Computed values

| formula | system | functional | remark | 298 K reaction enthalpy [eV] |
|---|---|---|---|---|
| the reaction MoO2F2(g) + 1/4 (CH3)3CNH2(g) → Mo(s) + CO2(g) + 1/4 NH3(g) + 2 HF(g) | - | ωB97M(2) with measured sublimation enthalpies | the same calculation in ωB97M-V missed its lab check | 0.82 |
| reaction RuOF4(g) + 2 NH3(g) → Ru(s) + N2(g) + H2O(g) + 4 HF(g) | - | ωB97M(2) with measured sublimation enthalpies | the same calculation in ωB97M-V missed its lab check | -4.68 |
| reaction Ir(acac)3(g) + 9/2 CH3CH2OH(g) → Ir(s) + 21/2 CH3CHO(g) + 3/2 C2H4(g) | acac: acetylacetonate | ωB97M(2) with measured sublimation enthalpies | the same calculation in ωB97M-V missed its lab check | 5.36 |